Simulation summary

near-interface O vacancy in SiO₂/Si₃N₄, 0.2 Å from interface 1 on the amorphous Si₃N₄ side by HISS (remark: one site in one model; the glass itself may hold the carrier; the defect moves or rebonds away from this site; the same calculation in HSE06 missed its lab check) → +2/0 trap level above the valence band edge of amorphous Si₃N₄ 0.16 eV